We ran MS-B86bl on ordered Co2Ge0.5Si0.5 (space group P4/mmm, no. 123) and found that its magnetization M is 0.3 μB per atom.